First-principles data

- Sr2CoScO6 (C2/m): r2SCAN+U interband ε2 (3 eV) 3.2, interband ε2 (5 eV) 2.8
- La4BiSe3 (I4/mmm): r2SCAN+rVV10 interband ε2 (0.5 eV) 10, interband ε2 (0.75 eV) 3.4, interband ε2 (1 eV) 2.0, interband ε2 (1.25 eV) 1.6, interband ε2 (1.5 eV) 2.0, interband ε2 (2 eV) 3.8
- TaNbVRu (P4mm): r²SCAN absorption of a small sphere in water (400 to 700 nm) 10 μm²/μm³, absorption of a small sphere in water (700 to 1350 nm) 3.9 μm²/μm³
- Ba8Sb4H2O (I4/mmm): r2SCAN+rVV10 shifted to the HSE06 gap computed onset above band gap 0.03 eV, onset of direct absorption at 10 per μm 2.11 eV, direct absorption at 589 nm 10 per μm, efficiency of an ideal solar cell 0.5 μm thick by direct absorption 31.2 %
- BaAg2GeSeS3 (P1): r2SCAN+rVV10 bulk over shear modulus 2.46, longitudinal sound speed 3.67 km/s, transverse sound speed 1.88 km/s, mean sound speed 2.11 km/s, Debye temperature 218 K, minimum lattice thermal conductivity 0.50 W/(m K)
- La2Ir7 (P63/mmc): r²SCAN mean Bader charge (La) 1.60 e, mean Bader charge (Ir) -0.46 e
- SrPt2SnGe (P4/nmm): r²SCAN absorption of a small sphere in water (400 to 700 nm) 29 μm²/μm³, absorption of a small sphere in water (700 to 1350 nm) 5.7 μm²/μm³
- Y2Sc2Sn2C (I4/mmm): r²SCAN states at Fermi level with spin-orbit coupling 0.04 per eV per atom